First-principles data

1. gallium oxide (space group Ia3̄), P = 4.5 GPa: DFT (r2SCAN) lowest optical phonon at the zone centre (negative if imaginary) 148.2 cm⁻¹, mean electronic relative permittivity 3.875, long-wavelength refractive index (mean over directions) 1.968, birefringence (extraordinary less ordinary index) 0.000; vs expt.: Ga2O3 (C2/m) at ambient pressure: refractive index = 1.93; Ga2O3 (β, C2/m) at ambient pressure: electronic permittivity = 3.57